r2SCAN meta-GGA predicts that Mg2PtSi2 (P4/mbm, #127) has a resistivity times mean free path along worst axis of 38.7 ×10⁻¹⁶ Ω m². r2SCAN meta-GGA predicts that Mg5WRh6 (Immm) has a resistivity times mean free path along worst axis of 21.2 ×10⁻¹⁶ Ω m². r2SCAN meta-GGA gives YCo2Zn9 (I41/amd, #141) a resistivity times mean free path along worst axis of 25.7 ×10⁻¹⁶ Ω m². r2SCAN meta-GGA gives YFe3Si2 (P63/mmc, #194) a resistivity times mean free path along worst axis of 31.5 ×10⁻¹⁶ Ω m² and a spin polarisation of current of 60 %. r2SCAN meta-GGA gives FeNi3 (P-6m2) a resistivity times mean free path along worst axis of 13.2 ×10⁻¹⁶ Ω m² and a spin polarisation of current of 51 %. r2SCAN meta-GGA gives Ti2VCo (P4/mmm) a resistivity times mean free path along worst axis of 35.9 ×10⁻¹⁶ Ω m². r2SCAN meta-GGA gives Zr2Ni12P7 (P-6, #174) a resistivity times mean free path along worst axis of 59.8 ×10⁻¹⁶ Ω m². r2SCAN meta-GGA predicts that Ti6CoP2 (P-62m, #189) has a resistivity times mean free path along worst axis of 53.6 ×10⁻¹⁶ Ω m². r2SCAN meta-GGA gives Rh6Sn3B2Bi2 (P-62m) a resistivity times mean free path along worst axis of 32.5 ×10⁻¹⁶ Ω m². r2SCAN meta-GGA predicts that Zr5Ru4Au (P4/mmm, #123) has a resistivity times mean free path along worst axis of 39.4 ×10⁻¹⁶ Ω m². r2SCAN meta-GGA predicts that Ag2ScTi2S6 (P-31m) has a resistivity times mean free path along worst axis of 328 ×10⁻¹⁶ Ω m². r2SCAN meta-GGA gives HfZr5 (P-62m, #189) a resistivity times mean free path along worst axis of 18.7 ×10⁻¹⁶ Ω m².